First-principles data

We ran r2SCAN+rVV10 on polar orthorhombic (space group No. 29) HfO2 co-substituted with La (3.12% of cation sites) and Sc (3.12% of cation sites) plus compensating O-site vacancies (1.56% of O sites) (zero stress, single Hf30LaScO63 SQS, lowest-energy unconstrained switching path found, 32 f.u. reversed) (remark: not checked against measurements) and found that its switching barrier is 49.8 meV per formula unit.
When Cu(111) with F at the transition state for inward diffusion (2.0 F/nm², most stable surface site ↔ most stable subsurface site within the top 2.15 Å) is calculated with rev-vdW-DF2, the height of F above the clean surface's top atoms is -0.81 Å, the distance from F to the nearest Cu is 2.04 Å and the Bader charge of F is -0.74 e.
We ran DD-r2SCAN on Os on Zr's site in monoclinic ZrO2 (P21/c) (net spin 0 μB at charge -2 and 1 μB at charge -3, in a metastable form at charge -2) (remark: a lower electronic state was found; one charge is never the lowest (negative U); one vibration describes it poorly; such barriers missed their lab check, and real ones can be far lower) and found that its classical capture barrier from the configuration-coordinate curves (electron capture at charge -2) is 1.61 eV.
When the surface reaction SiIN(C(CH3)(NCH3))(CH3)(ads) → Me-amd(ads) + SiI(ads) on δ-Ni2Si(100) (Ni termination, b < a < c) (Me-amd: N,N'-dimethylacetamidinate) is calculated with r2SCAN+rVV10//rev-vdW-DF2 (remark: the same calculation in rev-vdW-DF2 missed its lab check; an adsorbate has partly split), the activation barrier from the adsorbed reactant is 0.76 eV.
When the sodium–sulfur neutral-atom pair in isolation (sign convention: + for a positive S end, state: lowest found) is calculated with scalar-relativistic r2SCAN, the dipole moment (0.9 Å apart) is -2.32 D, the dipole moment (1 Å apart) is -2.29 D, the dipole moment (1.1 Å apart) is -2.46 D, the dipole moment (1.2 Å apart) is -2.97 D, the dipole moment (1.3 Å apart) is -3.84 D and the dipole moment (1.4 Å apart) is -4.84 D.
We ran TASK on r2SCAN+rVV10 geometries on 2H-WS2 (P63/mmc) with Ta on 4.17% of the W sites (7.7×10²⁰ cm⁻³) (bulk layered crystal, periodic array of neutral dopants, at the undoped r2SCAN+rVV10 lattice, no spin-orbit coupling) (remark: not checked against measurements) and found that its Fermi level below the valence band edge (undoped host with as many holes in rigid bands) is 0.441 eV and its density of states at the Fermi level (undoped host with as many holes in rigid bands) is 3e+21 per eV per cm³.
We ran rev-vdW-DF2 on 3-ML H-MoTe2 with AbA/CaC/AbA interlayer registry (stacking read from the bottom up, capitals denote anions, perpendicular displacement field D/ε0, positive from bottom to top, ions clamped) (remark: not checked against measurements) and found that its calculated band gap at -2 V/nm is 0.781 eV, its calculated band gap at -1 V/nm is 0.867 eV, its calculated band gap at -0.4 V/nm is 0.899 eV, its calculated band gap at 0 V/nm is 0.902 eV, its calculated band gap at 0.4 V/nm is 0.899 eV and its calculated band gap at 1 V/nm is 0.867 eV.
When the etch step (*Si)3SiH + HF(g) → (*Si)2SiHF + *SiH (HF breaking the Si-Si back bond) on Si(111) whose top-layer Si atoms each carry one H (periodic surface cell, 1.15 nm² in area) is calculated with transition-state theory on ωB97M-V//r2SCAN+rVV10 with a CCSD(T) cluster correction (remark: r2SCAN+rVV10 missed its lab check on barriers), the log10 of the rate of crossing the barrier in s⁻¹ (from the gas at 1 Torr, per free site, 25 °C) is -31.2, the log10 of the rate of crossing the barrier in s⁻¹ (from the gas at 1 Torr, per free site, 250 °C) is -16.4 and the log10 of the rate of crossing the barrier in s⁻¹ (from the gas at 1 Torr, per free site, 600 °C) is -8.4.
We ran LAK on r2SCAN geometries on a Ga atom (bonded to 4 O; 3.48 Å from the defect) at an O vacancy holding one H (charge -1; as H on metal; the missing O was bonded to 1 In and 2 Ga; nearest metals Ga at 1.9 Å, In at 2.0 Å, Ga at 2.4 Å, Ga at 3.4 Å and Ga at 3.6 Å) in amorphous InGaO_x (In/Ga = 1/5) (remark: such values missed their lab check; a learned potential made the glass; metals trap two of the electrons, and in HSE06 such forms are almost never as stable as charge +1) and found that its quadrupole coupling C_Q of ⁷¹Ga is -21.9 MHz.
We ran ωB97X-D3(BJ) on gaseous GaCl3(NMe3)⁻ (doublet, anion of: trichloro(trimethylamine)gallium) and found that its zero-point energy is 3.456 eV.
When interstitial H in amorphous In-Ga-Zn oxide (In:Ga:Zn = 2:1:2) (charge -1, as a hydroxyl whose O is bonded to Zn at 2.06 Å, Zn at 2.10 Å, In at 2.14 Å, with the next O 1.62 Å from H) is calculated with r²SCAN (remark: a learned potential made the glass; this method's wavenumbers just missed their lab check), the harmonic O-H stretch wavenumber is 3037 cm-1, the O-H bond length is 0.999 Å and the Bader charge of H is 0.63 e.
When the reaction cyclo[CCHCHCHCH]* → CHCHCHCHC* on Si-terminated ZrSi2(021) (axes c < a < b) is calculated with r2SCAN+rVV10//rev-vdW-DF2 (remark: the same calculation in rev-vdW-DF2 missed its lab check), the activation barrier from the adsorbed reactant is 1.01 eV.
When the gas-phase reaction GeF3Cl → GeF3 + Cl is calculated with CCSD(T)//PBE0-D3(BJ), the bond dissociation enthalpy at 298 K is 395.8 kJ/mol.
We ran transition-state theory on rev-vdW-DF2//r2SCAN+rVV10 on the etch step *TiF + HF(g) → *TiF-F + H (on 1 OH) (HF splitting its H-F bond; once the site has reacted with 1 HF) on bare TiO2 anatase (001) (periodic surface cell, 1.28 nm² in area) (remark: not checked against measurements; a barrierless path may exist; a lower path may exist) and found that its log10 of the rate of crossing the barrier in s⁻¹ (from the gas at 1 Torr, per free site, 25 °C) is -2.4, its log10 of the rate of crossing the barrier in s⁻¹ (from the gas at 1 Torr, per free site, 250 °C) is 0.0, its log10 of the rate of crossing the barrier in s⁻¹ (from the gas at 1 Torr, per free site, 600 °C) is 1.3, its log10 of the rate constant of crossing the barrier in s⁻¹ (from the adsorbed state, 25 °C) is -1.4, its log10 of the rate constant of crossing the barrier in s⁻¹ (from the adsorbed state, 250 °C) is 5.0 and its log10 of the rate constant of crossing the barrier in s⁻¹ (from the adsorbed state, 600 °C) is 8.4.
When the reaction P (adatom) + Si (top layer) → P (top layer) + Si (adatom) (an adatom's exchange into the top layer) on Si0.5Ge0.5 (001) 2x1, clean, fully strained to Si, in-plane strain −2.0% (slab model with a 2.36 nm² lateral cell) is calculated with HSE06-D3(BJ)//r2SCAN+rVV10 (remark: not checked against measurements; one random arrangement of the alloy), the activation barrier is 1.01 eV, the reverse barrier is 0.74 eV and the overall barrier (largest rise from any state to a later one) is 1.15 eV.
When BaRu2P2 (#139) (crystal structure from r2SCAN) is calculated with r2SCAN + Boltzmann transport with a constant mean free path (remark: this method missed its lab check), the ordinary weak-field Hall coefficient at 295 K (negative if electron-like) (field along a) is 4.34 ×10⁻¹⁰ m³/C, the ordinary weak-field Hall coefficient at 295 K (negative if electron-like) (field along c) is -2.04 ×10⁻¹⁰ m³/C and the ordinary weak-field Hall coefficient at 295 K (negative if electron-like) (averaged over directions) is 2.22 ×10⁻¹⁰ m³/C.
We ran rev-vdW-DF2 on Ta(N(CH3)2)(NH2) adsorbed on N-terminated ε-TaN(10-11) and found that its shortest bond from adsorbate Ta to surface N is 2.31 Å, its shortest bond from adsorbate Ta to surface Ta is 2.74 Å, its shortest bond from adsorbate N to surface Ta is 2.19 Å, its longest Ta-N bond length within the adsorbate is 2.19 Å, its longest C-N bond length within the adsorbate is 1.48 Å and its Ta-C bond length within the adsorbate is 2.59 Å.
When methoxo(methyl)bis(methylcyclopentadienyl)hafnium adsorbed on a full inhibitor layer of ethanol (bound by EtOH → C2H5O* + ½ H2; 5.7 per nm²) on bare Ru(0001) surface (1.57 nm² of surface per supercell) is calculated with r2SCAN+rVV10 (remark: not checked against measurements), the molecular adsorption energy (negative if bound) is -0.59 eV.
When the gas-phase dissociation PH2(OH) → PH2 + OH is calculated with PBE0-D3(BJ)//ωB97X-D3(BJ) (remark: not checked against measurements), the bond dissociation energy at 0 K is 3.65 eV.
We ran ωB97M-V/SMD//B3LYP-D4 on Ge–O bond rupture in Ge(OH)3-OH on reaction with HF in aqueous medium (explicit solvation by 3 further H2O, 1 mol dm⁻³ etchant, by an associative mechanism) (remark: this method missed its lab check; the change with temperature is unreliable) and found that its Gibbs energy barrier at 80 °C (largest rise from the reactants or any minimum reached first) is 49.5 kJ/mol and its log10 of the Eyring rate per bond in s⁻¹ (80 °C, 1 mol/L of etchant) is 5.5.
When the gas-phase dissociative electron attachment e⁻ + SnMe3F → SnMe3 + F⁻ is calculated with CCSD(T)//ωB97X-D3(BJ) (remark: not checked against measurements), the thermochemical threshold energy at 0 K is 2.05 eV.
When a zirconium atom occupying a titanium lattice site (Zr(Ti)) in tetragonal SrTiO3 (#140) (charge 0, atom: O with 1 Ti at 1.93 Å, 1 Zr at 2.04 Å and 4 Sr at 2.64 to 2.97 Å, 2.0 Å from the defect) is calculated with HSE06 ΔSCF on r2SCAN geometries (remark: such values missed their lab check), the core-level O 1s binding-energy shift (relative to the same site in the perfect crystal) is 0.10 eV and the core-level O 1s binding-energy shift (relative to the mean over O's sites in the perfect crystal) is 0.11 eV.
When a Cl atom (bonded to Hf of the surface) of the adsorbed product of the step HfCl3* → HfCl2* + Cl* (earlier: HfCl4 dissociates at its bond to Cl) on bare monoclinic-phase HfO2 (-111) substrate (surface coverage 0.76 nm⁻²) is calculated with r2SCAN ΔSCF on r2SCAN+rVV10 geometries (remark: not checked against measurements; the product may have lower forms), the core-level Cl 2p3/2 binding-energy shift (relative to Cl bonded to Hf in gaseous HfCl4) is -3.40 eV, the initial-state part of the Cl 2p3/2 shift (relative to Cl bonded to Hf in gaseous HfCl4) is -2.20 eV and the final-state (screening) part of the Cl 2p3/2 shift (relative to Cl bonded to Hf in gaseous HfCl4) is -1.20 eV.
We ran PBEsol ΔSCF on r2SCAN geometries on the fluorine-carbon pair (F(O)–C(O)) in HfZrO4 (#7) (polar orthorhombic phase, Hf and Zr in alternate (001) planes, charge -1, on the O site with 2 Hf at 2.12 to 2.24 Å and 2 Zr at 2.15 to 2.26 Å and the O site with 2 Zr at 2.03 to 2.16 Å and 1 Hf at 2.13 Å, atom: F with 2 Zr at 2.09 to 2.37 Å, 1 Hf at 2.27 Å, 1 C at 2.59 Å and 3 O at 2.66 to 2.69 Å, part of the defect) (remark: such values missed their lab check, which had only other elements) and found that its core-level F 1s binding-energy shift (relative to F on O's site at charge +1) is -0.57 eV.
We ran RPBE//rev-vdW-DF2 on H2O(a) → OH(a) + H(a) on Si-terminated t-MoSi2(112) predosed to a coverage of 7.3 O atoms/nm² (slab area 1.24 × 10⁻¹⁴ cm² per cell) (remark: not checked against measurements; the surface itself rearranges; the layer rearranges into a lower form than its reference; the layer has a lower arrangement that the search missed; may include a further rebuilding of the surface) and found that its reaction energy (each species adsorbed separately) is -1.32 eV.
When the process e⁻ + Hf(NCO)2 → Hf(NCO)⁻ + NCO (DEA, gas phase) is calculated with PBE0-D3(BJ)//ωB97X-D3(BJ) (remark: not checked against measurements), the thermochemical threshold energy at 0 K is 4.76 eV.
We ran r²SCAN on indium-doped wurtzite ZnO (12.5% of the cation sites) with 6.25% compensating cation vacancies (cell and ions relaxed to zero stress, single Zn39In6O48 SQS cell) (remark: not checked against measurements) and found that its static permittivity perpendicular to c (at fixed strain) is 9.21 and its static permittivity along c (at fixed strain) is 11.28.
We ran GGA-PBEsol on B2 NiAl (#221) (remark: not checked against measurements) and found that its squared Drude plasma energy is 52.3 eV².
When the calcium–cesium neutral-atom pair in isolation (lowest electronic state found, unrestricted calculation) is calculated with scalar-relativistic Hartree-Fock (remark: unlike r2SCAN's), the net number of unpaired spins (0.3 Å apart) is 3, the net number of unpaired spins (1 Å apart) is 5 and the net number of unpaired spins (1.2 Å apart) is 5.
When an O atom (bonded to 2 In and 1 Ga; 2.73 Å from the defect) at interstitial H (charge -1; as H on metal; nearest metals Ga at 1.6 Å, In at 2.1 Å, Ga at 2.9 Å, Ga at 3.3 Å and Ga at 3.7 Å) in amorphous In-Ga-Zn oxide (In:Ga:Zn = 2:1:1) is calculated with r²SCAN (remark: such values missed their lab check; a learned potential made the glass; usually not the lowest form at this charge; includes a lasting rearrangement of the glass), the quadrupole coupling C_Q of ¹⁷O is 5.27 MHz and the field-gradient asymmetry η is 0.47.
When LiPt (#187) is calculated with r²SCAN (remark: not checked against measurements), the share of the projected density of states at the Fermi level (Li s orbitals) is 20 %, the share of the projected density of states at the Fermi level (Li p orbitals) is 2 %, the share of the projected density of states at the Fermi level (Pt s orbitals) is 7 %, the share of the projected density of states at the Fermi level (Pt p orbitals) is 5 % and the share of the projected density of states at the Fermi level (Pt d orbitals) is 66 %.
We ran HISS + transition-state theory with a kT/h prefactor on oxygen vacancy near the a-Al2O3/a-InGaZnO4 interface (0.2 Å into the amorphous InGaZnO4 from interface 1, total charge +1, reaction: H in the O vacancy → the vacancy + H on a nearby anion) (remark: one path at one site in one model; not checked against measurements) and found that its log10 of the zero-point-corrected forward rate per second (at 125 °C) is -11.9 and its log10 of the zero-point-corrected forward rate per second (at 400 °C) is -1.5.